Calculated properties

* tetragonal VPt [No. 123], biaxial ε∥ = +2%, (001) plane: MEAM (force field) total energy per atom referenced to zero strain 28.76 meV per atom, average in-plane stress (tensile positive) 16.21 GPa
* Ag4SiGeSeS5 [Cm]: SevenNet-l3i5 (machine-learned potential) volume 23 A^3/atom
* monoclinic SnBrI [No. 12]: rVV10 calculated band gap Eg 1.7 eV
* monoclinic PbCdSn2Se4 [No. 10], +1.5% strain applied along the [100] axis: GAM total energy per atom referenced to zero strain 0.854 meV per atom, tension-positive uniaxial stress 0.679 GPa
* Ba2SrSc4O9 [R-3m]: PBEsol elastic modulus C33 271.1 GPa, elastic modulus C44 47.41 GPa, max. Γ phonon freq. (computed cell) 741.6 cm-1, Poisson's ratio (Hill) 0.280, aggregate compressional wave velocity VP 6.542 km s⁻¹, shear sound speed (polycrystalline) 3.619 km s⁻¹
* monoclinic Li2ThGeS4 [No. 10]: HSE06 max. Γ phonon freq. (computed cell) 312.1 cm-1
* cubic MgScZnSn [No. 216]: PBEsol density of states within about 0.2 eV of the Fermi energy 0.758 states/eV per atom, average vF 4.998 10⁵ m/s, elastic modulus C11 49.96 GPa, elastic modulus C12 69.16 GPa, elastic modulus C44 19.14 GPa, orientationally averaged unscreened plasma frequency 5.823 eV
* monoclinic In2Si2O7 [No. 12], -1.6% strain applied along the [010] axis: HSE06 calculated band gap Eg 4.8 eV
* monoclinic V3CoIr2 [No. 12]: LDA formation enthalpy -0.4 eV atom⁻¹
* trigonal ScKTe2 [No. 164]: r²SCAN lowest optical-branch frequency at the BZ center (negative for an imaginary mode) 89.40 cm-1, κl,avg (300 K) 3.432 W/(m K), lattice contribution to the thermal conductivity normal to the c axis at room temperature 4.008 W/(m K), c-axis component of the lattice thermal conductivity tensor at room temperature 2.280 W/(m K), average κL at room temperature (isotopically pure) 3.508 W/(m K)
* La3Au3SbAs2H3 [R3]: HSE06 max. Γ phonon freq. (computed cell) 1315 cm-1, alloy formation enthalpy from the P3m1 parent compounds LaAuAsH and LaAuSbH 3.042 meV per atom
* orthorhombic Ta2O5 [No. 65], biaxial ε∥ = -1%, (001) plane: PBEsol lowest optical-branch frequency at the BZ center (negative for an imaginary mode) -37.93 cm-1
* monoclinic CaBiO2Cl [No. 11]: PBEsol lowest optical-branch frequency at the BZ center (negative for an imaginary mode) 66.89 cm-1, average electronic part of the relative permittivity 4.163, long-wavelength refractive index n∞ averaged over polarisation directions 2.040
* monoclinic In2AlGaPAs3 [No. 8]: MACE-MPA-0 (machine-learned potential) volume 26 A^3/atom
* tetragonal ScPdCuGe2 [No. 119]: HSE06 bulk modulus K 120 GPa
* Cu3Ni4Ge2 [P-3m1]: MACE-MPA-0 (machine-learned potential) volume 12 A^3/atom
* Hf2S3Te [P3m1]: HSE06 density of states within about 0.2 eV of the Fermi energy 0.135 states/eV per atom
* cubic TiPtAl2 [No. 225]: PBEsol (remark: without LO-TO splitting) top zone-centre optical mode 327 cm-1
* monoclinic GeSnS3Se [No. 6]: rVV10 (remark: doubtful: the gap is so narrow that the bands may be inverted) average electron effective mass 0.33 m₀
* cubic NaLi2As [No. 225]: PBEsol volume 16 A^3/atom
* cubic RhSn2 [No. 225], biaxial ε∥ = -1%, (001) plane: HSE06 (remark: without LO-TO splitting) top zone-centre optical mode 171 cm-1
* monoclinic Mg3Te2S [No. 9], biaxial ε∥ = -0.75%, (001) plane: r²SCAN static dielectric constant 7
* rhombohedral BaBi2S4 [No. 166]: rVV10 (remark: without LO-TO splitting) top zone-centre optical mode 252 cm-1
* hexagonal ZrNiSn [No. 186]: LAK formation enthalpy -0.5 eV atom⁻¹
* hexagonal La2CdCuSi2 [No. 187]: r²SCAN volume 23 A^3/atom
* tetragonal MoCuZn [No. 99], using the MoIrZn cell parameters: r²SCAN calculated band gap Eg 0.0 eV
* rhombohedral GaAl3BAs5 [No. 160]: HSE06 lowest optical-branch frequency at the BZ center (negative for an imaginary mode) 52.25 cm-1
* tetragonal AgCdPO4 [No. 82]: r²SCAN average electron effective mass 0.42 m₀
* Cu2GaBTe4 [I-4], +1% uniaxial strain along [100]: PBEsol total energy per atom referenced to zero strain 0.455 meV per atom, tension-positive uniaxial stress 0.617 GPa
* Se [P42/mnm]: HSE06+D3(BJ) lowest optical-branch frequency at the BZ center (negative for an imaginary mode) -47.86 cm-1
* hexagonal Mg5ZnO6 [No. 187], under 8 GPa pressure: r²SCAN κl,avg (300 K) 39.67 W/(m K), lattice contribution to the thermal conductivity normal to the c axis at room temperature 38.11 W/(m K), c-axis component of the lattice thermal conductivity tensor at room temperature 42.80 W/(m K), average κL at room temperature (isotopically pure) 41.88 W/(m K)
* CdI2-type SiS2 [P-3m1], +1% uniaxial strain along [11-20]: PET-OMat-S+D3(BJ) (machine-learned potential) lowest optical-branch frequency at the BZ center (negative for an imaginary mode) 227.6 cm-1